DFT results

Crystal & System & Method & Nuclear quadrupole coupling constant (NQCC) of gallium-69 [MHz] & Voronoi atomic spin population ρ [electrons] \\
\hline
GaN & Cd at the Ga position complexed with B at the Ga position, charge 0, spin 1/2, about C1 symmetry, nucleus: Ga with 4 N at 1.94 to 2.00 Å, 3.28 Å from the atom with the most spin & DD-PBE0 on HSE06 geometries & 7.20 & -0.002 \\